Computed values

At the r2SCAN+rVV10 level, Cu2CdSiSe4 (I-42m) shows a rigidity modulus of 26 GPa and an E-modulus of 69 GPa.